Calculated properties

4H-SiC (space group P6₃mc) in which Be replaces 2.78% of the C atoms (1.3×10²¹ cm⁻³) (periodic array of neutral dopants, site beside 4 Si (quasi-cubic), at the undoped r2SCAN lattice, site symmetry 3m, no spin-orbit coupling) was studied in DFT (r2SCAN) (remark: not checked against measurements; another form is close in energy, and other methods may prefer it; the valence band edge is ill-defined), where its calculated mean energy of the third-lowest minority-spin impurity band in the gap (above the valence band edge) equals 1.65 eV, its calculated bottom of the third-lowest minority-spin impurity band in the gap (above the valence band edge) equals 1.33 eV, its calculated top of the third-lowest minority-spin impurity band in the gap (above the valence band edge) equals 1.91 eV, its filling of the third-lowest minority-spin impurity band in the gap equals 0.0 %, its share on Be of the third-lowest minority-spin impurity band in the gap equals 25 % and its share on Be's neighbors of the third-lowest minority-spin impurity band in the gap equals 32 %.